DFT results

According to r2SCAN meta-GGA, an O vacancy with added 2 F near the interface of HfO2 on Si(001) (0.3 Å into the amorphous HfO2 from interface 1, the upper (001) face of Si against HfO2) (remark: one site in one model; the defect moves or rebonds away from this site; a nearby site is lower; not checked against measurements) has a binding energy (positive if bound) relative to 2 separate atoms of interstitial F 6.0 Å into the amorphous HfO2 (Fermi level at the VBM of Si) of 2.36 eV, a binding energy (positive if bound) relative to 2 separate atoms of interstitial F 6.0 Å into the amorphous HfO2 (Fermi level at mid-gap of Si) of 1.61 eV and a binding energy (positive if bound) relative to 2 separate atoms of interstitial F 6.0 Å into the amorphous HfO2 (Fermi level at the CBM of Si) of 0.85 eV.
According to DD-RSH-CAM, substitutional W on the Ga site (W(Ga)) in ZnInGaO4 (space group R3m) has a distance between W and its nearest neighbor O in the +3 charge state of 1.81 angstrom, a W displacement from the ideal lattice site, charge state +3 of 0.00 angstrom, a distance between W and its nearest neighbor O in the +2 charge state of 1.81 angstrom, a W displacement from the ideal lattice site, charge state +2 of 0.07 angstrom, a distance between W and its nearest neighbor O in the +1 charge state of 1.91 angstrom and a W displacement from the ideal lattice site, charge state +1 of 0.01 angstrom.
At the a collision-limit estimate on CCSD(T)//PBE0-D3(BJ) level, the gas-phase reaction Ru(CO)4(N2) → Ru(CO)3(N2) + CO (remark: not checked against measurements) shows an upper limit of log10 k∞ (k∞ in s⁻¹) at 200 °C of 6.8, an upper limit of log10 k∞ (k∞ in s⁻¹) at 300 °C of 8.8 and an upper limit of log10 k∞ (k∞ in s⁻¹) at 400 °C of 10.2.
At the HSE06 hybrid DFT level, polar orthorhombic (Pca21) ZrO2 with Ba on 9.38% of the cation sites and compensating vacancies on 4.69% of the O sites (σ = 0, Zr29Ba3O61 SQS (one configuration), monodomain, direction 1 = longest axis, direction 3 = +P defined from the fluorite structure) (remark: not checked against measurements; the polar phase is strongly distorted) shows an elastic constant C44 of 70 GPa, an elastic constant C55 of 48 GPa and an elastic constant C66 of 55 GPa.
According to B2GP-PLYP-D3(BJ)//ωB97X-D3(BJ), gaseous TiCl(OMe)2 (name: chlorodimethoxotitanium) (remark: not checked against measurements; a ground state's spin is unsure) has an adiabatic electron affinity of 0.46 eV and an anion vertical detachment energy of 0.94 eV.
According to harmonic transition-state theory on r2SCAN+rVV10//rev-vdW-DF2, SiH3N(C(CH3)(NCH(CH3)2))(CH(CH3)2)* → iPr-amd* + SiH3* on the Ni/Si-terminated NiSi(111) surface (iPr-amd: N,N'-diisopropylacetamidinate) (remark: the same calculation in rev-vdW-DF2 missed its lab check on barriers) has a lg(k_fwd/s⁻¹) at 200 °C of 4.7, a lg(k_fwd/s⁻¹) at 300 °C of 6.1, a lg(k_fwd/s⁻¹) at 400 °C of 7.0, a log₁₀(k_−1/s⁻¹), reverse step, per site with θ = 1 for each reacting adsorbate, T = 300 °C of -8.8 and a log10 of the reactive uptake coefficient per gas-surface collision at T = 300 °C of -0.7.
At the rev-vdW-DF2 level, the reaction CH3C(CH3)CHC(CH3)CH3* → Hdmpd* + H* on Ru(10-15) (Hdmpd: 2,4-dimethyl-1,3-pentadiene) shows a d(C–H) at the transition state for the bond being cleaved of 1.46 angstrom, an imaginary frequency of the transition state (magnitude, rigid slab) of 781 1/cm, a q_ads(TS), net Bader charge of -0.25 e and a ΔE_ZPE‡ for the forward reaction of -0.14 eV.
According to RPBE on rescaled r2SCAN geometries, the Al_Mo–Al_Mo defect pair in Mo (space group Im-3m) (108-site supercell, pair separation 4.46 Å, lattice-site separation 4.46 Å, 2 common host neighbors) (remark: the same calculation in r2SCAN missed its lab check on indium's pairs in Cu and Ag; may not be converged with the k-mesh) has a binding energy E_b (positive values indicate an attractive interaction) of -0.042 eV.